DFT results

| crystal | case | theory | remark | isotropic hyperfine parameter a for ¹⁷O [MHz] | A$_{dip}$(¹⁷O) (A∥ = A$_{iso}$ + 2A_dip) [MHz] |
|---|---|---|---|---|---|
| monoclinic HfO$_2$ | In incorporated on the Hf sublattice complexed with N incorporated on the O sublattice, charge +3, spin 1/2, on the O site with 3 Hf at a mean 2.08 Å, about C1 symmetry, nucleus: O with 1 N at 1.37 Å and 3 Hf at 2.24 to 2.38 Å, 1.37 Å from the atom with the most spin | r2SCAN on HSE06 geometries | in a test radical the isotropic part was over 25% off the all-electron value | -20.7 | -21.2 |